Computed values

When the etch step CH2F2(g) → CH2 (on 2 O) + 2 F (each on 1 Ti), with the surface's Ti-O and Ti-O parted (CH2F2 breaking its C-F bond) on bare anatase TiO2(001) (1.28 nm² cell) is calculated with ωB97M-V//r²SCAN+rVV10 (remark: not checked against measurements; the surface is metastable, as it has a lower form), the ΔE‡ relative to the adsorbed state is 0.76 eV, the energy of the transition state relative to the isolated reactants is 0.06 eV, the reverse activation energy is 4.35 eV and the overall energy barrier (largest energy rise from any state to any later state) is 0.76 eV.
When the gas-phase dissociative ionization e⁻ + ScCl2(OiPr) → ScCl2⁺ + OiPr + 2 e⁻ is calculated with CCSD(T)//ωB97X-D3(BJ) (remark: not checked against measurements), the thermochemical threshold at 0 K is 12.55 eV.
We ran r²SCAN+rVV10 on a wurtzite Al<sub>0.67</sub>Sc<sub>0.33</sub>N(0001) capacitor with short-circuited Mo(110) electrodes (8 cation planes thick, ordered alloy with zigzag chains of the rarer cation, bcc Mo strained to fit the film, single domain, with Y in place of all the outermost cations at its top interface, polarized away from the top interface) (remark: the same calculation in HSE06 missed its lab check; carriers spilled into the film in r2SCAN+rVV10, so barriers and fields reflect a pinned band edge, not the interface) and found that its Φ<sub>n</sub> (P pointing away from the interface) is -0.44 eV, its E<sub>C</sub> − E<sub>F</sub> at the interface that the polarisation points towards is 1.59 eV, its φ<sub>Bp</sub> at the interface where P points from the electrode into the film is 3.83 eV and its E<sub>F</sub> − E<sub>V</sub> at the interface that the polarisation points towards is 1.81 eV.
We ran dielectric-dependent range-separated hybrid r²SCAN on Cr substitutional at the W site of freestanding single-layer 2H-WTe<sub>2</sub> (remark: the defect holds the carrier little better than the perfect sheet does; such values missed their lab check) and found that its (-/2-) level relative to the valence band maximum is 2.05 eV, its (-/2-) level's depth below the conduction band minimum is -0.15 eV and its charge-state transition energy E(-1/-2) on the absolute vacuum scale is -3.15 eV.
When an O atom (bonded to 1 In, 1 Ga and 1 Zn; 2.90 Å from the defect) at an O vacancy holding one H (charge +1; as H on metal; the missing O was bonded to 1 Ga and 3 Zn; nearest metals Zn at 1.7 Å, Zn at 2.1 Å, Ga at 2.7 Å, Zn at 2.7 Å and Ga at 3.5 Å) in amorphous mixed oxide of indium, gallium and zinc in the atomic proportions 1:3:6 is calculated with DFT-r2SCAN (remark: such values missed their lab check; a learned potential made the glass), the C_Q(¹⁷O) is 5.10 MHz and the electric-field-gradient (EFG) asymmetry η is 0.24.
When a C atom (bonded to 3 H and Pt, and to Rh of the surface) of intact adsorbed Pt(MeCp)Me3 on bare (111)-oriented rhodium surface (coverage 1.01 per nm²) is calculated with r²SCAN on r²SCAN+rVV10 geometries (remark: partly dissociated, with a bond stretched by over 18%), the initial-state Bader charge of C (no core hole) is -0.29 e, the C Bader charge (core-hole state, incl. hole charge) is -1.09 e and the extra electrons in the adsorbate's Bader volumes with the core hole relative to the ground state (overestimate of charge transfer) is 0.74.
We ran RPBE//rev-vdW-DF2 on dissociation of adsorbed Ir(cyclo[CCHCHCHCH])(CO)<sub>2</sub> into Ir(CO)<sub>2</sub>* and cyclo[CCHCHCHCH]* on Ir(100) (remark: this method puts whole depositions too far uphill; an adsorbate's ring lies on the surface, and has nearly left its metal) and found that its ΔE<sub>rxn</sub> (species adsorbed separately) is 0.31 eV.
When an O atom (bonded to 3 In and 1 Ga; 2.98 Å from the defect) at an O vacancy (charge +2; the missing O was bonded to 4 In; nearest metals In at 2.2 Å, In at 2.4 Å, In at 2.7 Å, In at 2.8 Å and In at 3.5 Å) in amorphous mixed oxide of indium, gallium and zinc in the atomic proportions 10:1:1 is calculated with LAK on r²SCAN geometries (remark: such values missed their lab check; a learned potential made the glass), the C_Q(¹⁷O) is -2.49 MHz.
We ran harmonic transition-state theory on rev-vdW-DF2 on the splitting of surface-bound MoOCl<sub>4</sub> into adsorbed MoCl<sub>4</sub> and one oxygen adatom on the silicon-terminated (110) face of Mo<sub>3</sub>Si precovered with 14.8 hydrogen atoms per square nanometer (1.35 nm² cell) (remark: this method missed its lab check on clean surfaces' barriers; the layer rearranges into a higher form than its reference, and a lower one may exist; it may split as it lands; the saddle has no imaginary mode on a rigid slab; the saddle is mainly another motion than the bond's breaking; may be too fast, as any rise to the separated fragments isn't counted) and found that its log10(k<sub>f</sub>/s⁻¹) at 200 °C is 4.8, its log10(k<sub>f</sub>/s⁻¹) at 300 °C is 6.1 and its log10(k<sub>f</sub>/s⁻¹) at 400 °C is 7.1.
We ran rev-vdW-DF2 + harmonic transition-state theory on inward diffusion of F at the Si-terminated ZrSi2(021) surface (axes c < a < b, the most weakly bound atom of an adsorbed layer of 9.8 F atoms/nm² (6 per cell), with the others left on the surface, from its most stable site on the surface to that up to 2.58 Å deep) (remark: not checked against measurements; a whole plane shifted sideways, so it may depend on the slab's size; the saddle leads to a state with another adatom moved) and found that its log₁₀ k (T = 200 °C, k in s⁻¹) is -31.3, its log₁₀ k (T = 300 °C, k in s⁻¹) is -23.6 and its log₁₀ k (T = 400 °C, k in s⁻¹) is -18.3.
When tetragonal (P42/nmc) Hf0.5Zr0.5O2 with Mg on 3.12% of the cation sites and Ta on 6.25% of the cation sites (stress-free, one quasi-random Zr15Hf14Ta2MgO64 cell) is calculated with r²SCAN+rVV10 (remark: the tetragonal cell is distorted, and is tetragonal only on average; the atoms moved further after the cell was relaxed, which leaves some stress), the effective coordination number of magnesium is 5.1, the d<sub>mean</sub>(Mg), bond length is 2.092 Å, the effective coordination number of oxygen is 3.2 and the d<sub>mean</sub>(O), bond length is 2.126 Å.
When (Li, Zr)-codoped w-GaN with Li on 8.33% and Zr on 16.7% of cation sites (stress-free, one quasi-random Ga36Zr8Li4N48 cell) is calculated with DFT (LDA) (remark: not checked against measurements), the static dielectric constant perpendicular to c at fixed strain is 11.34 and the static dielectric constant along c at fixed strain is 14.07.
We ran DD-r²SCAN on substitutional Tc on the Al site (Tc<sub>Al</sub>) in alpha-aluminum(III) oxide [R-3c] (net spin 1 μB at charge +3 and 2 μB at charge +2) (remark: such barriers missed their lab check, and real ones can be far lower) and found that its E<sub>b</sub>,p (classical, CC diagram, q = +2 before capture) is 0.02 eV and its Marcus barrier for hole capture in charge state +2 is 0.02 eV.
We ran rev-vdW-DF2 on the reaction SiBr2Cl2* → SiBr2Cl* + Cl* on Si-terminated HfSi(210) (axes b < c < a) (remark: the saddle is mainly another motion than the bond's breaking) and found that its silicon-chlorine distance in the activated complex (bond being broken) is 2.09 Å, its magnitude of the TS imaginary frequency with the slab atoms held fixed is 66 cm^-1, its Q<sub>ads</sub>^TS (Bader, net) is -0.43 e and its ZPE correction to the forward barrier is -0.02 eV.
When the reaction Ru(chd)(CO)3* → Ru(cyclo[CH2CHCHCHCHCH])(CO)3* + H* on Al-terminated RuAl(100) precovered with 14.9 Al per nm² (1.61 nm² cell, chd: 1,3-cyclohexadiene) is calculated with RPBE//rev-vdW-DF2 (remark: the layer is metastable; it binds differently on the clean surface), the change in apparent activation energy relative to the clean surface, both measured from the gas phase is 1.34 eV.
We ran LAK on r²SCAN geometries on an O atom (bonded to 4 In; 3.46 Å from the defect) at an O vacancy (charge 0; the missing O was bonded to 2 In and 2 Zn; nearest metals In at 1.7 Å, In at 2.0 Å, Zn at 2.1 Å, Zn at 2.5 Å and In at 3.6 Å) in amorphous In-Zn oxide (In:Zn = 1:1) (remark: such values missed their lab check; a learned potential made the glass) and found that its C_Q(¹⁷O) is -2.04 MHz.